Crystal & Symmetry & Functional & Result \\
\hline
C₂₀H₁₆N₄O₁₆Yb₂ & P1̄ & r2SCAN+rVV10 & E_form -0.86 eV per atom \\
BaGdZn₃GaO₇ & P6₃mc & r²SCAN & shear elastic modulus 43.1 GPa; modulus of elasticity in tension 116 GPa; Poisson's ratio 0.35; theoretical density 6.13 g cm⁻³; inverse volume compressibility 126 GPa; universal elastic anisotropy index 0.07 \\
Mg6MnVO8 & P4/mmm & r2SCAN+U & linear pressure coefficient of E_g 33.6 meV/GPa; theoretical slope of E_g versus the natural logarithm of volume -5.63 eV; relative change in magnetic moment per unit volumetric strain, (dM/M)/(dV/V) 0.13; inverse volume compressibility 168 GPa \\
Rh2VO6 & P321 & HSE06 & theoretical direct gap E_g^dir 0.30 eV \\
Ni5Ga2Al & I4/mmm & r²SCAN & Ni 3d PDOS at E_F (states/eV/Ni atom) 0.57; Ga 4s PDOS at E_F (states/eV/Ga atom) 0.025; Ga 4p PDOS at E_F (states/eV/Ga atom) 0.27; Al 3p PDOS at E_F (states/eV/Al atom) 0.15 \\
AgGeTe₂ & Pmn2₁ & r2SCAN+rVV10 & free-carrier plasma energy without interband screening 2.99 eV; lowest bare plasma energy over all polarisations 0.79 eV; ħω of the lowest plasmon 14.46 eV; solar-weighted absorptance of an optically thick sample 59 %; visible light transmission (VLT) through a 10 nm film 47 %; hyperbolic spectral bandwidth Δ(ħω) 1.06 eV \\
Sr₂YF₈ & P1̄ & r2SCAN shifted to the HSE06 gap & theoretical excess of the optical onset over the energy gap 0.01 eV; optical absorption edge at 10 μm⁻¹ (direct transitions only) 3.00 eV; direct absorption coefficient at 589 nm 0.00 per μm; η_max of an ideal 0.5 μm thick solar cell (direct transitions only) 12.7 % \\
Sr₈Ca₂La & C2/m & r²SCAN & relative change in magnetic moment per unit volumetric strain, (dM/M)/(dV/V) 0.37; inverse volume compressibility 13.6 GPa \\
ordered ReTe₁.₅S₀.₅ & P1̄ & r2SCAN+rVV10 & atomic volume 24.0 Å^3/atom \\
C₁₇H₉ClN₂O₂ & P1̄ & r2SCAN+SOC & valence-band spin splitting 0.00 meV; valence-band spin-splitting coefficient α 0.00 eV Å; conduction band spin-splitting energy 0.00 meV; CB spin-splitting coefficient α 0.00 eV Å \\
Au₃InSb₂ & I4/mmm & r²SCAN & NN Au–Sb separation 2.74 Å; NN Au–In separation 2.81 Å \\
Ga₂GeV₁₂S₂₄ & Imm2 & r²SCAN & formation energy relative to the convex hull 2 meV per atom; cohesive energy 4.60 eV per atom; theoretical density 3.83 g cm⁻³ \\